DFT results

When monoclinic CuBeGaSe₃ (space group Cm) is calculated with hybrid DFT (HSE06), the total magnetic moment per atom is 0.00 μB per atom.
We ran r2SCAN+rVV10 on cubic In₇AlAs₈ (space group F4̄3m) and found that its total magnetic moment per atom is 0.00 μB per atom.